| formula | space group | method | result |
|---|---|---|---|
| RbAuSe$_2$S | C2/c, #15 | r2SCAN+rVV10 | theoretical spin-orbit-corrected direct band-gap energy 1.68 eV |
| GaZrSbO$_6$ | P4$_2$nm, #102 | r²SCAN | size of the Zr NMR quadrupolar coupling C$_Q$ 33.3 MHz; highest Zr NQR frequency 9.81 MHz; electric field gradient V$_{zz}$ at Sb -4.27 ×10²¹ V/m²; quadrupole asymmetry parameter for antimony 0.12; size of the Sb NMR quadrupolar coupling C$_Q$ 56.1 MHz; highest Sb NQR frequency 16.8 MHz |